Calculated properties

1. orthorhombic Ir₆HfSc₅ in No. 71: DFT-r2SCAN N(EF) with SOC 0.53 per eV per atom, cohesive energy with SOC 6.45 eV atom⁻¹
2. hexagonal Rh₆SrGe₃Si in No. 187: DFT-r2SCAN reflectivity for light of wavelength 450 nm 49 %, reflectivity for light of wavelength 550 nm 55 %, reflectivity for light of wavelength 633 nm 55 %, reflectivity for light of wavelength 650 nm 55 %
3. FeNiPd4 in Cmmm: DFT-r2SCAN reflectivity for light of wavelength 450 nm 65 %, reflectivity for light of wavelength 550 nm 70 %, reflectivity for light of wavelength 633 nm 70 %, reflectivity for light of wavelength 650 nm 70 %
4. tetragonal Ni₃La₂P₄ in No. 115: DFT-r2SCAN absorption cross section per unit volume of a small sphere in water from 400 to 700 nm 15 μm²/μm³, absorption cross section per unit volume of a small sphere in water from 700 to 1350 nm 7.2 μm²/μm³
5. tetragonal Ag₆BaP₂ in No. 123: DFT-r2SCAN average interband dielectric loss factor ε″ over the 800–2500 nm band 20
6. rhombohedral MnSbS₂ in No. 166: DFT-r2SCAN unsigned quadrupole coupling constant (QCC) of Sb 307 MHz, max. NQR freq. (Sb) 92.2 MHz, EFG tensor eigenvalue Vzz for S 5.05 ×10²¹ V/m², asymmetry parameter η of the S EFG tensor 0.00, unsigned quadrupole coupling constant (QCC) of S 8.48 MHz, max. NQR freq. (S) 4.24 MHz
7. Zr2Fe5B4 in Fmmm: r2SCAN + spin-orbit coupling μ₀M_spin 0.40 T
8. monoclinic NaYbB₄H₁₆ in No. 15: DFT-r2SCAN fully spin-polarised energy range at the top of the valence band 0.31 eV, conduction band edge splitting ΔEc between spin channels 5.20 eV
9. orthorhombic VNbHf₂Ge₂ in No. 71: DFT-r2SCAN EFG tensor eigenvalue Vzz for Hf -13.2 ×10²¹ V/m², asymmetry parameter η of the Hf EFG tensor 0.35, unsigned quadrupole coupling constant (QCC) of Hf 1079 MHz, max. NQR freq. (Hf) 228 MHz, EFG tensor eigenvalue Vzz for Nb -4.86 ×10²¹ V/m², asymmetry parameter η of the Nb EFG tensor 0.55
10. CaLa2Si2 in P4/mbm: DFT-r2SCAN unscreened free-electron (Drude) plasma energy 2.08 eV, lowest plasmon energy 12.79 eV, opaque-surface solar absorptance α_sol 52 %, T_vis of a 10 nm film 27 %, hyperbolic spectral bandwidth Δ(ħω) 0.00 eV, average interband dielectric loss factor ε″ over the 800–2500 nm band 14
11. orthorhombic ZrHf₂ in No. 63: DFT-r2SCAN elastic modulus c11 183 GPa, elastic modulus c12 65.7 GPa, elastic modulus c13 67.7 GPa, elastic modulus c22 183 GPa, elastic modulus c23 61.8 GPa, elastic modulus c33 194 GPa
12. orthorhombic GaPt₂Ba in No. 59: DFT-r2SCAN minimum Pt–Ga interatomic distance 2.57 angstrom, minimum Ba–Pt interatomic distance 3.32 angstrom
13. monoclinic CoSc₂Ge₂ in No. 12: DFT-r2SCAN mean Bader charge on scandium atoms 1.52 e, mean Bader charge on cobalt atoms -0.59 e, mean Bader charge on germanium atoms -1.23 e
14. C14H19NO4 in P-1: r2SCAN + spin-orbit coupling SOC-induced valence-band spin splitting 0.00 meV, coefficient α of the SOC-induced valence-band spin splitting 0.00 eV Å, spin splitting of the conduction band 0.00 meV, linear spin-splitting coefficient of the conduction band 0.00 eV Å
15. monoclinic Ir₄La₅Ca in No. 12: DFT-r2SCAN imaginary part of the interband dielectric function at 0.5 eV 57, imaginary part of the interband dielectric function at 0.75 eV 43, imaginary part of the interband dielectric function at 1 eV 28, imaginary part of the interband dielectric function at 1.25 eV 19, imaginary part of the interband dielectric function at 1.5 eV 14, imaginary part of the interband dielectric function at 2 eV 17
16. tetragonal Zn₂Rh₄Y₂B in No. 139: DFT-r2SCAN Fermi-level DOS projected onto Y 4d orbitals (per eV per Y atom) 0.24, Fermi-level DOS projected onto Rh 4d orbitals (per eV per Rh atom) 0.39, Fermi-level DOS projected onto Zn 3d orbitals (per eV per Zn atom) 0.021, Fermi-level DOS projected onto B 2p orbitals (per eV per B atom) 0.67